Computed values

At the PBEsol level, Hf4Si2CN (P-3m1, trigonal) shows a N(E) within ~0.2 eV of EF of 0.330 states/eV per atom, an arithmetic mean of the Voigt and Reuss shear moduli of 112.7 GPa, a VRH Young's modulus of 280.1 GPa, an elastic stiffness coefficient c11 of 297.9 GPa, an elastic stiffness coefficient c12 of 99.18 GPa and an elastic stiffness coefficient c13 of 131.8 GPa.
At the r2SCAN level, MnFe5PtCo (Amm2) shows a N(E) within ~0.2 eV of EF of 0.396 states/eV per atom, a spin polarization near the Fermi level of -32.65 % and a maximum local spin moment of 3.262 μB.
According to PBEsol, MgMoN2 (R-3m, rhombohedral) (cell parameters taken from MgTiN2) has a N(E) within ~0.2 eV of EF of 0.331 states/eV per atom, an average Fermi velocity of 3.927 10⁵ m/s, an arithmetic mean of the Voigt and Reuss shear moduli of 154.8 GPa, a VRH Young's modulus of 384.9 GPa, an elastic stiffness coefficient c11 of 458.9 GPa and an elastic stiffness coefficient c12 of 108.9 GPa.
At the PBEsol level, Ba2CuCd4Al3 (P-4m2, tetragonal) shows a N(E) within ~0.2 eV of EF of 0.485 states/eV per atom.
According to AM05, Ba2TiNbO6 (P4/mmm) (+1.12% shear strain between [100] and [001]) has a N(E) within ~0.2 eV of EF of 0.202 states/eV per atom, an energy relative to the unstrained structure of 0.529 meV/atom and a σ_shear of 1.166 GPa.
According to SCAN+rVV10, Mn2AgAl3 (P4/mmm, tetragonal) (uniaxial strain ∥ [001]: -1.5%) has a N(E) within ~0.2 eV of EF of 0.434 states/eV per atom, a spin polarization near the Fermi level of -23.54 % and a maximum local spin moment of 2.569 μB.
At the PBEsol+SOC level, FeIrNi6 (P4/mmm, tetragonal) shows a N(E) within ~0.2 eV of EF of 1.409 states/eV per atom, a maximum local spin moment of 2.870 μB and a largest magnitude of the atomic orbital moment μL of 0.102 μB.
At the HSE06 level, PdAu2Sn4 (R-3m, rhombohedral) shows a N(E) within ~0.2 eV of EF of 0.368 states/eV per atom.
At the optPBE-vdW level, CdP2 (R3m, rhombohedral) shows a N(E) within ~0.2 eV of EF of 0.130 states/eV per atom.
According to PBEsol, Ga5As4Sb (R-3m, rhombohedral) (remark: doubtful) has a N(E) within ~0.2 eV of EF of 0.503 states/eV per atom.
According to MS2, PtVMoSe6 (Cm, monoclinic) has a N(E) within ~0.2 eV of EF of 0.297 states/eV per atom.
At the r2SCAN level, Au5Sn (R32) (+1.5% biaxial strain in the (0001) plane) (remark: doubtful: the k-mesh, or the interpolation on it, may be too coarse) shows a N(E) within ~0.2 eV of EF of 0.293 states/eV per atom and an energy relative to the unstrained structure of 3.310 meV/atom.
At the PBEsol level, Hf2ZrCo3 (P4/mmm, tetragonal) shows a N(E) within ~0.2 eV of EF of 1.078 states/eV per atom, a spin polarization near the Fermi level of -15.02 %, a maximum local spin moment of 0.550 μB, a magnetocrystalline anisotropy energy (positive for an easy axis) of -0.020 meV/atom, a uniaxial magnetocrystalline anisotropy constant Ku (positive for easy axis) of -0.214 MJ/m³ and a local orbital moment on the most magnetic species of 0.032 μB.
At the BEEF-vdW level, Fe5Pt4Ni (P4/mmm, tetragonal) (uniaxial strain ∥ [001]: -0.75%) shows a N(E) within ~0.2 eV of EF of 0.685 states/eV per atom, a spin polarization near the Fermi level of -47.20 % and a maximum local spin moment of 2.858 μB.
At the r2SCAN level, TaTi3P4 (C2, monoclinic) (at a pressure of 4 GPa) shows a N(E) within ~0.2 eV of EF of 0.858 states/eV per atom.
At the r2SCAN level, Al2B2NAs3 (Amm2, orthorhombic) (cell parameters taken from Ga2B2NAs3) shows a N(E) within ~0.2 eV of EF of 0.121 states/eV per atom.
At the r2SCAN+rVV10 level, Sc4ZrFe5 (P4/mmm, tetragonal) (at a pressure of 4 GPa) (remark: doubtful) shows a N(E) within ~0.2 eV of EF of 1.091 states/eV per atom, a spin polarization near the Fermi level of -53.19 % and a maximum local spin moment of 2.477 μB.
According to LDA, ZrTeS2 (Pm, monoclinic) has a N(E) within ~0.2 eV of EF of 0.099 states/eV per atom.
According to r2SCAN, Au2AgCu2In (P3m1, trigonal) has a N(E) within ~0.2 eV of EF of 0.273 states/eV per atom.
At the HSE06 level, Nb2Co3Cu (R-3m, rhombohedral) (-1% biaxial strain parallel to (10-10)) shows a N(E) within ~0.2 eV of EF of 0.544 states/eV per atom, an energy relative to the unstrained structure of 3.653 meV/atom and a ⟨σ∥⟩ (tension positive) of -4.636 GPa.
According to PBEsol, RuCo6Ag3 (P3m1, trigonal) (uniaxial strain ∥ [1-100]: +1.2%) has a N(E) within ~0.2 eV of EF of 0.785 states/eV per atom, a spin polarization near the Fermi level of -34.79 %, a maximum local spin moment of 1.765 μB, an energy relative to the unstrained structure of 1.365 meV/atom and a uniaxial stress (+ tensile, − compressive) of 2.822 GPa.
According to rev-vdW-DF2, Ir7Sn (Fm-3m, cubic) (remark: doubtful) has a N(E) within ~0.2 eV of EF of 0.821 states/eV per atom and an elastic stiffness coefficient c44 of 202.0 GPa.
According to WC, ScTi2NiO6 (R3) has a N(E) within ~0.2 eV of EF of 0.505 states/eV per atom, a spin polarization near the Fermi level of -93.45 % and a maximum local spin moment of 1.274 μB.
At the PBEsol level, Ca2Co2SiN (Immm, orthorhombic) (-1.5% biaxial strain in (010), no Poisson relaxation) shows a N(E) within ~0.2 eV of EF of 0.512 states/eV per atom, an energy relative to the unstrained structure of 5.128 meV/atom and a ⟨σ∥⟩ (tension positive) of -3.420 GPa.